Simulation summary

* TlH₂PO₄ (thallium dihydrogen phosphate) [P2₁/c, No. 14], (100) facet, terminated by a half-occupied layer of H over O, from the bulk band edges: r²SCAN VBM depth below vacuum 7.35 eV
* Ca₂ZrO₄ [Pbam, No. 55], Li on the Ca site: r2SCAN with HSE06 band edges (remark: further charges may be stable) number of unpaired spins in charge state 0 1, number of unpaired spins in charge state -1 0.00